1. orthorhombic SrCaMgPAs (Cmc2₁, No. 36), +3.6% biaxial strain in the (100) plane: PBEsol average electron effective mass 0.36 m₀
2. tetragonal Cd₂Hg₂ZnTe₅ (I4̄m2, No. 119): mTASK average electron effective mass 0.08 m₀